{"compound": "Fe2Co4PbSi", "space_group": "R-3m", "system": "+1% biaxial strain in the (0001) plane", "method": "RPBE", "D(E) averaged from about 0.2 eV below to about 0.2 eV above EF [states/eV per atom]": 0.648, "spin polarization near EF [%]": -31.23, "maximum atom-resolved spin moment [μ_B]": 2.769}